Task: estimate the DFT (PBEsol) result for LiVPtZn (F-43m).
Answer: incompressibility 158 GPa

Q: What does PET-MAD-S 1.6+D3(BJ) (machine-learned potential) give for AsS3F (Pc)?
A: The incompressibility is 10 GPa.

Q: What does PET-OMat-S (machine-learned potential) give for Cu4AgRh3 (P2/m)?
A: The incompressibility is 166 GPa.

Task: estimate the DFT (PBEsol) result for Pt4RuTa (F-43m).
Answer: incompressibility 273 GPa

Task: estimate the SevenNet-l3i5 (machine-learned potential) result for Au4PtSr (P-6m2).
Answer: incompressibility 105 GPa

Q: What does hybrid DFT (HSE06) give for Al2Ag5 (I4/mmm)?
A: The incompressibility is 98 GPa.

Q: What does DFT (PBEsol) give for SnCdCa (P63/mmc)?
A: The incompressibility is 44 GPa.

Q: What does DFT (PBEsol) give for TiCdCl6 (R-3)?
A: The incompressibility is 26 GPa.

Task: estimate the SevenNet-0+D3(BJ) (machine-learned potential) result for Ga4GeSb2Te (Cm).
Answer: incompressibility 40 GPa

Q: What does SevenNet-0 (machine-learned potential) give for BaBF5 (Pmn21)?
A: The incompressibility is 43 GPa.

Q: What does DFT (PBEsol) give for SnNa2Cl4 (Cmmm)?
A: The incompressibility is 15 GPa.

Task: estimate the DFT (PBEsol) result for CdCs4As2 (R-3m).
Answer: incompressibility 13 GPa

Task: estimate the SevenNet-l3i5 (machine-learned potential) result for LaScSe3 (P21/m).
Answer: incompressibility 43 GPa

Task: estimate the SevenNet-l3i5 (machine-learned potential) result for Y3TiO (Pm-3m).
Answer: incompressibility 101 GPa

Task: estimate the DFT (r2SCAN) result for Co6FePt (Cmmm).
Answer: incompressibility 206 GPa

Task: estimate the PET-OMat-S (machine-learned potential) result for ZrRu7 (Fm-3m).
Answer: incompressibility 262 GPa

Q: What does MACE-MPA-0 (machine-learned potential) give for Zn4STe3 (R3m)?
A: The incompressibility is 46 GPa.

Task: estimate the DFT (r2SCAN) result for Ni2AuCuSn4 (P-3m1).
Answer: incompressibility 109 GPa

Q: What does DFT (PBEsol) give for SrAg2Sn3 (P6/mmm)?
A: The incompressibility is 56 GPa.

Q: What does PET-OMat-S (machine-learned potential) give for Pd5Os4 (I4/mmm)?
A: The incompressibility is 230 GPa.

Q: What does DFT (r2SCAN) give for Ti2BiNaO6 (C2/c)?
A: The incompressibility is 51 GPa.

Task: estimate the DFT (r2SCAN) result for InB4N5 (I-4).
Answer: incompressibility 306 GPa

Task: estimate the PET-OMAD-S (machine-learned potential) result for MgHg5Se5Te (Pmm2).
Answer: incompressibility 47 GPa

Q: What does PET-OMat-S (machine-learned potential) give for Pd2Co3 (P-3m1)?
A: The incompressibility is 181 GPa.